Simulation summary

When the reaction BuCCH → C6H9* + H* (by C-H scission, opening one of the surface's Si-O bonds; BuCCH = 1-hexyne) on amorphous SiO₂ with 4.1 OH per 100 Å² of surface (1.45 nm² supercell, gas pressure 10 Pa) is calculated with transition-state theory on HSE06-D3(BJ)//r2SCAN+rVV10 (remark: r2SCAN+rVV10 missed its lab check on sticking probabilities; a higher saddle may lie on the way; one patch of a glass that a learned potential made; the slab has a lower form; with estimated vibrations), the log10 of the first-order rate constant for reaction of the adsorbed species, in s⁻¹, at 250 °C is -8.2.
We ran transition-state theory on HSE06-D3(BJ)//r2SCAN+rVV10 on the reaction NH2* + BuNH2 → C4H10N* + NH3 (BuNH2 = butylamine) on amorphous Si₃N₄ surface with 4.3 NH₂ nm⁻² and 4.3 NH nm⁻² (1.16 nm² supercell, gas pressure 10 Pa) (remark: r2SCAN+rVV10 missed its lab check on sticking probabilities; a higher saddle may lie on the way; its edge-sharing tetrahedra may be unusually reactive; one patch of a glass that a learned potential made; the slab has a lower form; with estimated vibrations) and found that its log10 of the first-order rate constant for reaction of the adsorbed species, in s⁻¹, at 250 °C is -3.5.